First-principles data

Crystal	Space group	Theory	Absorptive part of the interband relative permittivity at 3 eV	Absorptive part of the interband relative permittivity at 5 eV
In8GaBi2	Immm	r2SCAN meta-GGA	8.5	2.2